Cu₂Te₄TlV (Cc), temperature: 600, bands: hse06, carriers: holes, doping: 19 by r2SCAN's bands fitted to HSE06's (with spin-orbit coupling) → energy gap E_g of the band structure used, at the HSE06+SOC level 0.85 eV
B₂BeO₄ (R-3), temperature: 300, mass of: Be, mass: 28.0 by Boltzmann equation in r2SCAN, with Be's mass set to 28 → share of κ_lat due to interband phonon tunnelling at 300 K (r2SCAN, Boltzmann equation, mass substitution on one element) 1.34 %, r2SCAN BTE 4ph share of heat-carrying phonon scattering at T = 300 K with mass substitution on one element 1.6 %, mean free path Λ_50 at which the normalized cumulative κ_lat reaches 0.5 (r²SCAN BTE, one element's mass modified, T = 300 K) 254.1 nm, BTE-calculated LTC along the a axis at 300 K using r2SCAN with one element assigned a different mass 59.26 W/m·K, b-axis lattice thermal conductivity at 300 K (BTE, r2SCAN) with the atomic mass of one element changed 59.26 W/m·K, phonon thermal conductivity in the c direction at 300 K from the BTE with r2SCAN force constants and one element assigned a different mass 89.93 W/m·K
C₆Ta₅Ti (C2/m) by r2SCAN → bulk modulus 327 GPa
BeTc (Pmma) by PBEsol → bulk modulus 205 GPa
HgMn₂NiO₆ (Cmcm) by r2SCAN+U → magnetic moment 0.0 μB/atom
Ga₂O₇Sn₂ (I4/m), (110) surface by r2SCAN → ionization potential (IP) 7.0 eV
GaIn₄N₅ (P2₁) by Meep, on r2SCAN with the gap of HSE06 → wire-grid extinction ratio (ER) at λ = 193 nm 45.0 dB, pass-axis transmittance of the wire grid at 193 nm 27 %
B₂Co₅Ga (I4/mcm) by r2SCAN → density 8.34 g/cm^3, signed distance to the hull of all other phases (positive above) 73 meV/atom, cohesive energy E_c 4.97 eV atom⁻¹, D(E_F) 0.52 per eV per atom
AsCd₂Sb (Pca2₁), (010) surface by r2SCAN+rVV10 → ionization potential (IP) 4.9 eV
MoS₂Se₂W (P-3m1) by HSE06+D3 → volume per atom 18 Å³/atom
CuO₂Pt (Pmna), temperature: 300 by HSE06 → Γ_4ph/Γ_total of heat-carrying phonons (HSE06, 300 K) 11 %, cutoff MFP giving half of the total lattice thermal conductivity at 300 K by the BTE with the HSE06 hybrid functional 237.8 nm
AlFe₅Si₃V (R3m) by r2SCAN → rigidity modulus 172 GPa, Young's modulus 424 GPa
KNa₅O₂S₆V₂ (Pna2₁) by PBEsol → magnetic moment 0.0 μB/atom
CaN₄Zr₃ (Pm-3m) by r2SCAN → polarization-dependent reflectance difference (555 nm) 0 points
Cu₃Na₂O₁₂Se₄ (P-1) by r2SCAN+U → calculated minimum vertical gap between the valence and conduction bands 1.81 eV
Nb₃Ti (Immm) by r2SCAN → volume per atom 18 Å³/atom
Sr4V3O10 (I4/mmm) by r2SCAN → bulk modulus 169 GPa
GeF4 (I4/mmm) by HSE06 → calculated minimum vertical gap between the valence and conduction bands 6.38 eV, calculated band gap with SOC 6.12 eV
MgO₁₂W₆ (R-3) by r2SCAN → density 9.65 g/cm^3, signed distance to the hull of all other phases (positive above) 47 meV/atom, cohesive energy E_c 6.52 eV atom⁻¹
S₂Sb (C2/m) by r2SCAN → optical dielectric constant calculated with r2SCAN 10.68
rhombohedral aluminum carbide by G₀W₀@r2SCAN → minimum vertical band gap from one-shot GW with spin-orbit coupling 3.11 eV, calculated E_g,dir − E_g (G0W0+SOC) 0.71 eV
Pt3AsTe (R-3m) by r2SCAN+D4 → rigidity modulus 29 GPa, Young's modulus 78 GPa
Ge₁₃Se₃ (Cmcm) by HSE06 → magnetic moment 0.0 μB/atom
Mg6HfS8 (Fm-3m) by HSE06 → calculated bandgap energy 3.4 eV
AlCd₂Cs₂InTe₆ (C2/c), temperature: 300 by r2SCAN → LTC in the direction of easiest heat flow at 300 K from the phonon Boltzmann equation at the r2SCAN level 0.33 W/m·K, average lattice thermal conductivity κ_L at 300 K without isotope scattering (Boltzmann transport equation, r2SCAN) 0.28 W/m·K, 4-phonon to total scattering rate ratio for heat-carrying modes (phonon BTE, r2SCAN, 300 K) 26.6 %, phonon mean free path at 50% cumulative lattice thermal conductivity at 300 K (BTE, r2SCAN) 4.0 nm, lattice thermal conductivity along the a axis at 300 K from the Boltzmann transport equation with r2SCAN 0.33 W/m·K, b-axis lattice thermal conductivity at 300 K from the Boltzmann transport equation with r2SCAN 0.33 W/m·K
BrClGe (P3m1) by r2SCAN with the gap of HSE06, with independent particles → imaginary part of the film's refractive index at 193 nm 2.05, film refractive index at 193 nm 1.96
Mg17CoO18 (P-3m1), temperature: 300 by r2SCAN+U → Γ_4ph/Γ_total of heat-carrying phonons at 300 K (r2SCAN+U, BTE) 8.2 %, MFP above which phonons contribute half of κ_L at 300 K from the Boltzmann transport equation with r²SCAN+U 22.4 nm, Δκ_lat/κ_lat on full isotopic enrichment of every element (r2SCAN+U, 300 K) 10.0 %
Sc2Si4O11 (C2/c) by r2SCAN → bulk modulus 118 GPa
CuP₂Se (C2/m), (001) surface by r2SCAN → γ_surf 0.1 J/m²
SiTc₅Y (Amm2) by r2SCAN → rigidity modulus 41 GPa, Young's modulus 113 GPa
BiLa₂NO₃TeTh₂ (Pm) by HSE06 → magnetic moment 0.0 μB/atom
Cu₃Hf₂LiO₆ (P6₃/mcm) by r2SCAN+U → formation energy -2.4 eV atom⁻¹